First-principles data

DFT (r2SCAN) predicts that AuMnNi₂ (space group P4/mmm) has a log moment slope with log volume of 0.55 and a hydrostatic bulk modulus of 171 GPa.

DFT (r2SCAN) predicts that Ba₃Ga₂Sr₂ (space group C2/m) has a log moment slope with log volume of 0.31 and a hydrostatic bulk modulus of 14.9 GPa.